Computed values

Q: What does HSE06 on r²SCAN geometries give for an O atom (bonded to 3 In and 1 Zn; 3.97 Å from the defect) at an O vacancy holding two H (charge 0; as two H on metals; the missing O was bonded to 2 In, 1 Ga and 1 Zn; nearest metals Zn at 2.1 Å, Ga at 2.1 Å, In at 2.2 Å, In at 2.3 Å and In at 3.4 Å) in amorphous In-Ga-Zn oxide (In:Ga:Zn = 5:1:3) (remark: such values missed their lab check; a learned potential made the glass)?
A: The ¹⁷O quadrupole coupling constant (C_Q) is 2.27 MHz.

Task: estimate the HSE06 on r²SCAN geometries result for an O atom (bonded to 2 In and 2 Zn; 3.73 Å from the defect) at interstitial H (charge -1; as a hydroxyl; nearest metals Zn at 2.5 Å, In at 2.6 Å, In at 2.9 Å, In at 2.9 Å and In at 3.0 Å) in amorphous In-Zn oxide (In:Zn = 5:1) (remark: such values missed their lab check; a learned potential made the glass; it may ionize in a larger cell; metals trap two of the electrons, and in HSE06 such forms are almost never as stable as charge +1).
Answer: ¹⁷O quadrupole coupling constant (C_Q) 2.73 MHz

Task: estimate the HSE06 on r²SCAN geometries result for an O atom (bonded to 4 In; to 3 In and 1 Ga without the defect; 3.28 Å from the defect) at interstitial H (charge -1; as H on metal; nearest metals In at 1.7 Å, In at 2.1 Å, In at 2.9 Å, Ga at 3.0 Å and In at 3.6 Å) in amorphous In-Ga oxide (In:Ga = 3:1) (remark: such values missed their lab check; a learned potential made the glass; usually not the lowest form at this charge; includes a lasting rearrangement of the glass).
Answer: ¹⁷O quadrupole coupling constant (C_Q) -2.63 MHz

Task: estimate the HSE06 on r²SCAN geometries result for an O atom (bonded to 2 In and 1 Zn; to 2 In and 2 Zn without the defect; 2.76 Å from the defect) at an O vacancy holding one H (charge -1; as H on metal; the missing O was bonded to 2 In and 1 Zn; nearest metals In at 1.7 Å, Zn at 1.8 Å, In at 2.6 Å, Zn at 2.8 Å and In at 3.0 Å) in amorphous InZnO_x (In/Zn = 1/5) (remark: such values missed their lab check; a learned potential made the glass; it may ionize in a larger cell; metals trap two of the electrons, and in HSE06 such forms are almost never as stable as charge +1; the sign means little, as η is near 1).
Answer: ¹⁷O quadrupole coupling constant (C_Q) -2.43 MHz

Q: What does HSE06 on r²SCAN geometries give for an O atom (bonded to 1 Ga and 2 Zn; 2.96 Å from the defect) at interstitial H (charge -1; as a hydroxyl; nearest metals Ga at 2.5 Å, Zn at 2.6 Å, Ga at 2.7 Å, Zn at 2.7 Å and Zn at 2.9 Å) in amorphous GaZnO_x (Ga/Zn = 2/1) (remark: such values missed their lab check; a learned potential made the glass; metals trap two of the electrons; includes a lasting rearrangement of the glass)?
A: The ¹⁷O quadrupole coupling constant (C_Q) is 4.99 MHz.

Q: What does r2SCAN give for an O atom (bonded to 3 Ga and 1 Zn; to 2 Ga and 1 Zn without the defect; 2.92 Å from the defect) at an O vacancy (charge +2; the missing O was bonded to 3 Ga; nearest metals Ga at 2.4 Å, Ga at 2.8 Å, Ga at 2.9 Å, Ga at 3.2 Å and Ga at 3.3 Å) in amorphous In-Ga-Zn oxide (In:Ga:Zn = 1:4:1) (remark: such values missed their lab check; a learned potential made the glass; includes a lasting rearrangement of the glass; the sign means little, as η is near 1)?
A: The ¹⁷O quadrupole coupling constant (C_Q) is -2.54 MHz and the ηQ is 0.95.

Task: estimate the r²SCAN with semicore states result for an O atom (bonded to 2 In and 2 Ga at 1.94 to 2.23 Å) in amorphous InGaO_x (In/Ga = 1/2) (no defects, quench #4) (remark: such values missed their lab check; a learned potential made the glass).
Answer: ¹⁷O quadrupole coupling constant (C_Q) -2.85 MHz

Task: estimate the r2SCAN result for an O atom (bonded to 1 Ga and 3 Zn; to 1 Ga and 2 Zn without the defect; 3.78 Å from the defect) at an O vacancy (charge 0; the missing O was bonded to 4 Zn; nearest metals Zn at 1.7 Å, Zn at 1.8 Å, Zn at 2.0 Å, Zn at 3.1 Å and Zn at 3.3 Å) in amorphous GaZnO_x (Ga/Zn = 1/2) (remark: such values missed their lab check; a learned potential made the glass).
Answer: ¹⁷O quadrupole coupling constant (C_Q) 3.28 MHz and ηQ 0.65

Q: What does LAK on r²SCAN geometries give for an O atom (bonded to 3 Ga; 2.76 Å from the defect) at interstitial H (charge -1; as a hydroxyl; nearest metals Ga at 2.4 Å, Ga at 2.4 Å, In at 2.8 Å, Ga at 2.9 Å and Ga at 3.0 Å) in In-Ga-Zn oxide (amorphous, 1:2:1 metal atomic ratio) (remark: such values missed their lab check; a learned potential made the glass; it may ionize in a larger cell; metals trap two of the electrons, and in HSE06 such forms are almost never as stable as charge +1; includes a lasting rearrangement of the glass; the sign means little, as η is near 1)?
A: The ¹⁷O quadrupole coupling constant (C_Q) is 5.05 MHz.

Task: estimate the r2SCAN result for an O atom (bonded to 1 In, 1 Ga and 2 Zn; 3.08 Å from the defect) at an O vacancy (charge +2; the missing O was bonded to 2 In and 1 Zn; nearest metals Zn at 2.3 Å, In at 2.3 Å, In at 2.8 Å, In at 3.1 Å and In at 3.2 Å) in In-Ga-Zn oxide (amorphous, 2:1:3 metal atomic ratio) (remark: such values missed their lab check; a learned potential made the glass).
Answer: ¹⁷O quadrupole coupling constant (C_Q) 2.46 MHz and ηQ 0.68

Q: What does HSE06 on r²SCAN geometries give for an O atom (bonded to 1 In, 1 Ga and 1 Zn; 2.68 Å from the defect) at interstitial H (charge -1; as H on metal; nearest metals In at 1.9 Å, In at 1.9 Å, Zn at 2.3 Å, In at 2.7 Å and Ga at 3.3 Å) in In-Ga-Zn oxide (amorphous, 3:2:1 metal atomic ratio) (remark: such values missed their lab check; a learned potential made the glass; usually not the lowest form at this charge)?
A: The ¹⁷O quadrupole coupling constant (C_Q) is 5.10 MHz.

Q: What does HSE06 on r²SCAN geometries give for an O atom (bonded to 1 In, 1 Ga and 2 Zn; 3.22 Å from the defect) at an O vacancy holding one H (charge -1; as H on metal; the missing O was bonded to 1 In and 3 Zn; nearest metals Zn at 1.7 Å, Zn at 1.9 Å, Zn at 2.0 Å, In at 2.4 Å and Zn at 3.6 Å) in In-Ga-Zn oxide (amorphous, 1:1:4 metal atomic ratio) (remark: such values missed their lab check; a learned potential made the glass; it may ionize in a larger cell; metals trap two of the electrons, and in HSE06 such forms are almost never as stable as charge +1; includes a lasting rearrangement of the glass)?
A: The ¹⁷O quadrupole coupling constant (C_Q) is 3.03 MHz.

Q: What does r²SCAN with semicore states give for an O atom (bonded to 4 Zn at 1.86 to 2.06 Å) in amorphous GaZnO_x (Ga/Zn = 1/5) (no defects, quench #4) (remark: such values missed their lab check; a learned potential made the glass)?
A: The ¹⁷O quadrupole coupling constant (C_Q) is 2.12 MHz.

Task: estimate the r²SCAN with semicore states result for an O atom (bonded to 1 In, 1 Ga and 1 Zn at 1.89 to 2.11 Å) in amorphous In-Ga-Zn oxide (In:Ga:Zn = 2:3:1) (defect-free, quenched sample 6) (remark: such values missed their lab check; a learned potential made the glass).
Answer: ¹⁷O quadrupole coupling constant (C_Q) 4.81 MHz

Q: What does r2SCAN give for an O atom (bonded to 2 In and 2 Zn; 3.40 Å from the defect) at interstitial H (charge -1; as a hydroxyl; nearest metals Zn at 2.5 Å, In at 2.8 Å, Zn at 2.9 Å, Zn at 3.1 Å and In at 3.1 Å) in amorphous InZnO_x (In/Zn = 1/2) (remark: such values missed their lab check; a learned potential made the glass; it may ionize in a larger cell; metals trap two of the electrons, and in HSE06 such forms are almost never as stable as charge +1)?
A: The ¹⁷O quadrupole coupling constant (C_Q) is -4.05 MHz and the ηQ is 0.37.

Q: What does HSE06 on r²SCAN geometries give for an O atom (bonded to 4 Zn; 3.91 Å from the defect) at interstitial H (charge -1; as H on metal; nearest metals Zn at 1.7 Å, Ga at 1.7 Å, Zn at 2.5 Å, Zn at 2.9 Å and Zn at 3.1 Å) in In-Ga-Zn oxide (amorphous, 1:3:6 metal atomic ratio) (remark: such values missed their lab check; a learned potential made the glass; usually not the lowest form at this charge)?
A: The ¹⁷O quadrupole coupling constant (C_Q) is 2.40 MHz.

Q: What does LAK on r²SCAN geometries give for an O atom (bonded to 1 In, 2 Ga and 1 Zn; to 1 In, 1 Ga and 1 Zn without the defect; 3.62 Å from the defect) at an O vacancy holding one H (charge -1; as H on metal; the missing O was bonded to 1 In, 1 Ga and 2 Zn; nearest metals Zn at 1.3 Å, Ga at 1.9 Å, Zn at 1.9 Å, In at 2.6 Å and Ga at 3.2 Å) in melt-quenched amorphous InGaZnO4 (quench rate 3 K/ps) (remark: such values missed their lab check; a learned potential made the glass; it may ionize in a larger cell; metals trap two of the electrons, and in HSE06 such forms are almost never as stable as charge +1)?
A: The ¹⁷O quadrupole coupling constant (C_Q) is -2.49 MHz.

Task: estimate the HSE06 on r²SCAN geometries result for an O atom (bonded to 2 In and 1 Ga; 3.05 Å from the defect) at an O vacancy holding one H (charge -1; as H on metal; the missing O was bonded to 1 In and 2 Ga; nearest metals Ga at 1.7 Å, In at 1.8 Å, Ga at 2.2 Å, Ga at 3.2 Å and Ga at 3.3 Å) in amorphous InGaO_x (In/Ga = 1/5) (remark: such values missed their lab check; a learned potential made the glass; metals trap two of the electrons, and in HSE06 such forms are almost never as stable as charge +1).
Answer: ¹⁷O quadrupole coupling constant (C_Q) 4.92 MHz

Task: estimate the r2SCAN result for an O atom (bonded to 4 In; 2.97 Å from the defect) at an O vacancy (charge 0; the missing O was bonded to 3 In; nearest metals In at 2.1 Å, In at 2.2 Å, In at 2.8 Å, In at 3.6 Å and In at 3.6 Å) in In-Ga-Zn oxide (amorphous, 10:1:1 metal atomic ratio) (remark: such values missed their lab check; a learned potential made the glass; it may ionize in a larger cell; includes a lasting rearrangement of the glass).
Answer: ¹⁷O quadrupole coupling constant (C_Q) -2.21 MHz and ηQ 0.79

Task: estimate the r2SCAN result for an O atom (bonded to 1 In and 2 Zn; 3.85 Å from the defect) at an O vacancy holding one H (charge +1; as H on metal; the missing O was bonded to 1 In and 2 Zn; nearest metals Zn at 1.7 Å, Zn at 1.9 Å, In at 2.2 Å, Zn at 3.3 Å and Zn at 3.5 Å) in amorphous In-Zn oxide (In:Zn = 1:1) (remark: such values missed their lab check; a learned potential made the glass).
Answer: ¹⁷O quadrupole coupling constant (C_Q) 5.24 MHz and ηQ 0.66

Task: estimate the HSE06 on r²SCAN geometries result for an O atom (bonded to 2 Ga and 1 Zn; 3.39 Å from the defect) at an O vacancy holding one H (charge +1; as H on metal; the missing O was bonded to 3 Ga and 1 Zn; nearest metals Ga at 1.7 Å, Ga at 2.1 Å, Ga at 2.3 Å, Zn at 2.8 Å and Ga at 3.5 Å) in amorphous Ga-Zn oxide (Ga:Zn = 5:1) (remark: such values missed their lab check; a learned potential made the glass).
Answer: ¹⁷O quadrupole coupling constant (C_Q) 5.84 MHz

Q: What does HSE06 on r²SCAN geometries give for an O atom (bonded to 2 Ga and 1 Zn; 3.56 Å from the defect) at an O vacancy (charge +2; the missing O was bonded to 4 Zn; nearest metals Zn at 2.3 Å, Zn at 2.5 Å, Zn at 2.7 Å, Zn at 2.7 Å and Ga at 3.3 Å) in amorphous Ga-Zn oxide (Ga:Zn = 1:1) (remark: such values missed their lab check; a learned potential made the glass)?
A: The ¹⁷O quadrupole coupling constant (C_Q) is 5.73 MHz.

Q: What does LAK on r²SCAN geometries give for an O atom (bonded to 3 In and 1 Zn at 1.98 to 2.26 Å) in amorphous InZnO_x (In/Zn = 2/1) (no defects, quench #3) (remark: such values missed their lab check; a learned potential made the glass)?
A: The ¹⁷O quadrupole coupling constant (C_Q) is 1.41 MHz.

Task: estimate the r2SCAN result for an O atom (bonded to 4 In; 2.61 Å from the defect) at an O vacancy holding one H (charge -1; as H on metal; the missing O was bonded to 4 In; nearest metals In at 1.5 Å, In at 2.1 Å, In at 2.2 Å, In at 2.5 Å and Zn at 3.7 Å) in In-Ga-Zn oxide (amorphous, 5:1:6 metal atomic ratio) (remark: such values missed their lab check; a learned potential made the glass; it may ionize in a larger cell; metals trap two of the electrons, and in HSE06 such forms are almost never as stable as charge +1).
Answer: ¹⁷O quadrupole coupling constant (C_Q) 2.58 MHz and ηQ 0.76

Q: What does LAK on r²SCAN geometries give for an O atom (bonded to 1 In and 2 Ga; 3.71 Å from the defect) at an O vacancy holding one H (charge +1; as H on metal; the missing O was bonded to 1 In and 2 Ga; nearest metals Ga at 1.9 Å, In at 2.2 Å, Ga at 2.4 Å, Ga at 2.9 Å and Ga at 3.5 Å) in amorphous InGaO_x (In/Ga = 1/1) (remark: such values missed their lab check; a learned potential made the glass)?
A: The ¹⁷O quadrupole coupling constant (C_Q) is 4.07 MHz.

Task: estimate the r2SCAN result for an O atom (bonded to 1 Ga and 3 Zn; 3.00 Å from the defect) at an O vacancy with one H 3.1 Å away (charge -1; as H on metal; the missing O was bonded to 1 In, 1 Ga and 2 Zn; the metals nearest to the vacant site are In at 1.7 Å, In at 2.1 Å, Zn at 2.2 Å, Ga at 2.7 Å and Zn at 3.2 Å) in In-Ga-Zn oxide (amorphous, 1:1:2 metal atomic ratio) (remark: such values missed their lab check; a learned potential made the glass; metals trap two of the electrons, and in HSE06 such forms are almost never as stable as charge +1; includes a lasting rearrangement of the glass).
Answer: ¹⁷O quadrupole coupling constant (C_Q) 1.98 MHz and ηQ 0.57

Q: What does HSE06 on r²SCAN geometries give for an O atom (bonded to 4 In; 3.41 Å from the defect) at an O vacancy (charge +2; the missing O was bonded to 4 In; nearest metals In at 2.3 Å, In at 2.5 Å, In at 2.5 Å, In at 2.7 Å and In at 3.7 Å) in amorphous-phase In2O3 (remark: such values missed their lab check; a learned potential made the glass)?
A: The ¹⁷O quadrupole coupling constant (C_Q) is 1.96 MHz.

Task: estimate the r2SCAN result for an O atom (bonded to 3 In and 1 Ga; 3.18 Å from the defect) at an O vacancy with one H 3.2 Å away (charge -1; as H on metal; the missing O was bonded to 2 In, 1 Ga and 1 Zn; the metals nearest to the vacant site are Ga at 1.5 Å, In at 1.9 Å, In at 2.1 Å, Ga at 3.7 Å and In at 3.8 Å) in In-Ga-Zn oxide (amorphous, 4:1:1 metal atomic ratio) (remark: such values missed their lab check; a learned potential made the glass; it may ionize in a larger cell; metals trap two of the electrons, and in HSE06 such forms are almost never as stable as charge +1; includes a lasting rearrangement of the glass).
Answer: ¹⁷O quadrupole coupling constant (C_Q) 2.46 MHz and ηQ 0.86

Task: estimate the LAK on r²SCAN geometries result for an O atom (bonded to 3 Ga; 3.22 Å from the defect) at an O vacancy with one H 2.5 Å away (charge -1; as H on metal; the missing O was bonded to 3 Ga; the metals nearest to the vacant site are Ga at 1.1 Å, Ga at 1.6 Å, Ga at 2.5 Å, Ga at 3.1 Å and Ga at 3.4 Å) in amorphous-phase Ga2O3 (remark: such values missed their lab check; a learned potential made the glass; metals trap two of the electrons).
Answer: ¹⁷O quadrupole coupling constant (C_Q) 5.66 MHz

Task: estimate the HSE06 on r²SCAN geometries result for an O atom (bonded to 1 In and 3 Zn; 2.95 Å from the defect) at an O vacancy holding one H (charge +1; as H on metal; the missing O was bonded to 1 In and 3 Zn; nearest metals Zn at 1.8 Å, Zn at 2.0 Å, In at 2.4 Å, Zn at 2.5 Å and Zn at 3.0 Å) in amorphous In-Zn oxide (In:Zn = 1:3) (remark: such values missed their lab check; a learned potential made the glass).
Answer: ¹⁷O quadrupole coupling constant (C_Q) -2.64 MHz

Q: What does r²SCAN with semicore states give for an O atom (bonded to 2 Ga and 1 Zn at 1.84 to 1.90 Å) in In-Ga-Zn oxide (amorphous, 1:3:2 metal atomic ratio) (no defects, quench #8) (remark: such values missed their lab check; a learned potential made the glass)?
A: The ¹⁷O quadrupole coupling constant (C_Q) is 5.78 MHz.

Q: What does HSE06 on r²SCAN geometries give for an O atom (bonded to 3 In; 3.43 Å from the defect) at an O vacancy (charge 0; the missing O was bonded to 4 In; nearest metals In at 1.7 Å, In at 1.9 Å, In at 2.3 Å, In at 2.4 Å and Ga at 3.5 Å) in amorphous InGaO_x (In/Ga = 2/1) (remark: such values missed their lab check; a learned potential made the glass; it may ionize in a larger cell)?
A: The ¹⁷O quadrupole coupling constant (C_Q) is 2.76 MHz.